Simulation summary

- Mg2SnTiO6 (P4mm): PBEsol (remark: doubtful: it includes the strain energy of another functional's geometry) formation energy -2.28 eV per atom
- AgCo2Ni (I4/mmm, no. 139): SevenNet-l3i5 (machine-learned potential) formation energy 0.31 eV per atom
- Y5Pd2Bi (I4/mcm, no. 140): PBEsol formation energy -0.72 eV per atom
- NbW3Ge2Si6 (Cm, no. 8): r2SCAN (remark: doubtful: it includes the strain energy of another functional's geometry) formation energy -0.23 eV per atom